First-principles data

A15 Nb3Sn (Pm-3n), Zr substituting for Nb, 1 in 24 | r2SCAN (remark: doubtful: the cells may differ in a second way, such as a distortion that only some of them made, so their differences needn't come from the stated change) | energy of substitution: -0.01 eV
ScRhAu2 (I-4m2), Pd substituting for Au (site 2 of 2), 1 in 16 | PBEsol | energy of substitution: 0.00 eV
GaAl7P7As (Cm), Ge substituting for Al (site 1 of 7), 1 in 14 | r2SCAN | energy of substitution: 2.20 eV
2H-zinc selenide, Si_Zn, 1 in 18 | r2SCAN+rVV10 | energy of substitution: 3.17 eV
In3GaAl2As6 (Pm), Ge substituting for Al (site 2 of 2), 1 in 4 | HSE06 (remark: doubtful: it includes the strain energy of another functional's geometry) | energy of substitution: 1.97 eV
antiperovskite Ba3SnO (Pm-3m), P substituting for O, 1 in 8 | BEEF-vdW (remark: doubtful) | energy of substitution: 4.49 eV
Pt₂B (P6₃/mmc, No. 194), Co_Pt, 1 in 16 | rVV10 | energy of substitution: 0.47 eV
Zr₂NiGe₂ (C2/m, No. 12), Pd_Ni, 1 in 6 | PBEsol | energy of substitution: 0.07 eV
Ti3Pt (Pm-3n), In substituting for Ti, 1 in 24 | r2SCAN | energy of substitution: 0.48 eV
filled skutterudite LaRu4As12 (Im-3), Sn substituting for As, 1 in 24 | r2SCAN | energy of substitution: 1.16 eV
ordered FeGe₀.₅Si₀.₅ (P4/mmm, No. 123), Al_Si, 1 in 8 | PBEsol | energy of substitution: -0.09 eV
D022 vanadium trialuminide, Ga_Al (site 1 of 2), 1 in 27 | LDA (remark: doubtful: it includes the strain energy of another functional's geometry) | energy of substitution: 0.01 eV
MgCuSnS4 (Imma), Bi substituting for Mg, 1 in 4 | r2SCAN | energy of substitution: 1.64 eV
SrMgPt₂Zn (I4̄m2, No. 119), La_Sr, 1 in 5 | MS-B86bl (remark: doubtful: it includes the strain energy of another functional's geometry) | energy of substitution: -0.87 eV
Pb₄CdTe₅ (C2/m, No. 12), Sn_Pb (site 2 of 2), 1 in 12 | PBEsol | energy of substitution: 0.17 eV
KRhTe₂ (R3̄m, No. 166), Pb_Rh, 1 in 7 | PET-OMat-S (machine-learned potential) | energy of substitution: 0.65 eV
TaSn₃S₈ (P3̄m1, No. 164), As_S (site 4 of 4), 1 in 24 | rVV10 | energy of substitution: 1.94 eV
Li2BaCd2Ge2 (R-3m), Pb substituting for Ge, 1 in 8 | PET-OMAD-S (machine-learned potential) | energy of substitution: 0.35 eV
Sn₃Ge₈Si (P3m1, No. 156), As_Si, 1 in 4 | LDA | energy of substitution: 0.14 eV
thortveitite-type indium disilicate, W_In, 1 in 6 | r2SCAN | energy of substitution: 2.14 eV
trirutile nickel tantalate, Ti_Ni, 1 in 4 | r2SCAN | energy of substitution: -3.31 eV
WAl₁₂ (Im3̄, No. 204), Cd_Al, 1 in 24 | r2SCAN | energy of substitution: 0.87 eV
Ti5Si2Bi (Fmmm), As substituting for Si, 1 in 8 | PET-OMat-S (machine-learned potential) | energy of substitution: -0.35 eV
KLaTi₂O₆ (C2/m, No. 12), F_O (4-fold site), 1 in 18 | HSE06 | energy of substitution: 0.36 eV
ordered Cd₀.₈Hg₀.₂S₀.₆Te₀.₄ (Cm, No. 8), As_Te (next to 2 Cd and 2 Hg), 1 in 6 | r2SCAN (remark: doubtful) | energy of substitution: 1.13 eV
Sr₂ZnS₃ (Pnma, No. 62), Cd_Zn, 1 in 8 | r2SCAN+SOC (remark: doubtful: it includes the strain energy of another functional's geometry) | energy of substitution: 0.52 eV
Nb₃Ni₅Sb₅ (P1, No. 1), Mn_Nb (site 1 of 2), 1 in 6 | MS-B86bl (remark: doubtful: it includes the strain energy of another functional's geometry) | energy of substitution: 1.34 eV
Ag₃SiTe₄ (I4̄2m, No. 121), Ga_Si, 1 in 5 | PBEsol | energy of substitution: -0.39 eV
MoCoNi₂Si₅ (I4̄m2, No. 119), Ti_Mo, 1 in 5 | PET-OMAD-S (machine-learned potential) | energy of substitution: -1.76 eV
β-InSe (P63/mmc), Hg substituting for In, 1 in 16 | r2SCAN+D3(BJ) (remark: doubtful) | energy of substitution: 1.45 eV
SrPd₂Bi (R3̄m, No. 166), Mg_Bi, 1 in 8 | MS1 (remark: doubtful: it includes the strain energy of another functional's geometry) | energy of substitution: 0.11 eV
Nb2Pd (Fmmm), Mo substituting for Nb, 1 in 18 | HSE06 | energy of substitution: 0.19 eV